Calculations on MgBeTe$_{2}$ (I$\bar{4}$2d) with r²SCAN yield a r2SCAN-BTE phonon thermal conductivity at 300 K, maximised over all directions of 16.73 W/(m·K).

With r²SCAN, we obtain for YAuAl$_{2}$ (Cmcm) a K$_{0}$ of 104 GPa.

With r²SCAN, we obtain for Sc$_{3}$AgGa$_{2}$ (10$\bar{1}$2) (P$\bar{3}$m1) a surface energy per unit area of 1.63 J/m2.

With r²SCAN, we obtain for Hf$_{2}$N (Pnnm) (nonmagnetic calculation) a volume per atom of 15.3 Å^3/atom.

Calculations on Zr4Fe2N (Fd-3m) with r²SCAN yield a K$_{0}$ of 135 GPa.

With AMSET without the carriers' screening of phonons (r2SCAN's bands fitted to HSE06's, with spin-orbit coupling), we obtain for pyrochlore Y$_{2}$Hf$_{2}$O$_{7}$ (Fd$\bar{3}$m) a ratio of POP to total scattering rate for electrons in the pristine crystal at T = 900 K of 99 %, an n-type power factor anisotropy at 900 K (AMSET, best-axis peak over worst-axis value at the same doping) of 1.0, an AMSET power factor at 900 K and optimal electron doping along the most favourable axis of 1.7 μW/(cm K²), an electron conductivity σ$_{n}$ at 900 K (10¹⁹ electrons/cm³, AMSET) of 6 S/cm and an electron drift mobility μ computed using AMSET at a carrier density of 10¹⁹ cm⁻³ and 900 K of 3 cm² V⁻¹ s⁻¹.

With r²SCAN, we obtain for Zr$_{3}$Zn$_{3}$O (Fd$\bar{3}$m) a density of 7.32 g cm⁻³, an energy relative to the most stable decomposition products of 14 meV/atom, a cohesive energy (E$_{coh}$) of 4.54 eV per atom and a density of states at the Fermi level of 0.60 per eV per atom.

With HSE06, without spin-orbit coupling, we obtain for alpha-Zn$_{3}$V$_{2}$O$_{8}$ a theoretical bandgap of the photodiode absorber of 4.51 eV.

Calculations on InGa$_{2}$As$_{3}$ (Cc) with r2SCAN with spin-orbit coupling yield a split-off energy Δ$_{0}$ at the VBM in r²SCAN of 0.332 eV, a valence-band-edge spin splitting calculated with r²SCAN of 0.000 meV, a linear spin-splitting coefficient at the valence band maximum (r2SCAN) of 0.13 eV Å, a Rashba character of the spin texture around the valence band maximum in r²SCAN of 65 % and a r2SCAN share of the spin texture along one axis near the VBM of 98 %.

Calculations on V$_{2}$Si (Pnma) with r²SCAN yield a volume per atom of 13.3 Å^3/atom.

Calculations on TiTa$_{4}$W$_{3}$ (R3m) with Meep, on r2SCAN yield a polarization extinction ratio (PER) of the wire grid at 365 nm of 36.0 dB and a transmission of the wire grid at 365 nm of 64 %.

Calculations on YBiO$_{4}$ (P2$_{1}$/c) with r²SCAN yield a volume per atom of 13.1 Å^3/atom.

With r2SCAN+rVV10, from the optical spectrum, we obtain for Cs$_{2}$HgSbBr$_{6}$ (Fm$\bar{3}$m) (wavelength: 633, thickness: 10) a ħω_p (Drude) of 2.61 eV.

Calculations on Ag4Bi2O5 (Pnna) with r²SCAN yield a lattice thermal conductivity κ$_{a}$ at 300 K from r2SCAN BTE calculations of 1.15 W/(m·K), a κ$_{lat}$,b (300 K, BTE, r2SCAN) of 0.77 W/(m·K), a c-axis phonon thermal conductivity κ$_{ph}$ at T = 300 K (Boltzmann transport equation, r²SCAN meta-GGA) of 0.78 W/(m·K), a Λ$_{50}$ at 300 K (phonon BTE, r2SCAN) of 7.7 nm, a lattice contribution to the thermal conductivity at 300 K (directional average, single isotope per element, r2SCAN + BTE) of 0.90 W/(m·K) and a four-phonon contribution to the total scattering rate of heat-carrying phonons at 300 K (BTE, r2SCAN) of 18.0 %.

Calculations on ZrTe$_{4}$ (P2$_{1}$/m) with HSE yield a theoretical energy gap of 0.62 eV.

With r²SCAN, we obtain for La$_{2}$Al$_{7}$ (112) (C2/m) a workfunction of 3.75 eV.

With r2SCAN+rVV10, we obtain for HfSnO$_{4}$ (Cmmm) a formation energy per atom of -2.88 eV per atom.

With r2SCAN+rVV10, we obtain for dimorphite (As$_{4}$S$_{3}$) a shear elastic modulus of 7 GPa and a tensile modulus of 17 GPa.

With r2SCAN+rVV10, we obtain for CsHf$_{2}$Te$_{6}$ (Immm) a density of 6.98 g cm⁻³, an energy relative to the most stable decomposition products of 35 meV/atom, a cohesive energy (E$_{coh}$) of 4.14 eV per atom and a density of states at the Fermi level of 0.12 per eV per atom.

With r²SCAN, we obtain for Fe2TeO6 (P42/mnm) a magnetization M of 0.00 μB per atom.

With r²SCAN, we obtain for Zn$_{3}$Al$_{2}$Te$_{6}$ (21$\bar{1}$) (C2) a surface energy per unit area of 0.38 J/m2.

With r²SCAN, we obtain for monoclinic Nb$_{6}$C$_{5}$ a density of 7.63 g cm⁻³, an energy relative to the most stable decomposition products of -65 meV/atom, a cohesive energy (E$_{coh}$) of 7.67 eV per atom and a density of states at the Fermi level of 0.36 per eV per atom.

With r²SCAN, we obtain for L12 Ni$_{3}$Pt (211) (Pm$\bar{3}$m) a surface energy per unit area of 2.22 J/m2.

With r2SCAN+rVV10, with independent particles, we obtain for Y$_{5}$Se$_{7}$ (C2/m) a film extinction coefficient at 193 nm of 1.91, a refractive index n of the film at 193 nm of 2.00 and an absorber thickness for OD = 3 at λ = 193 nm of 55 nm.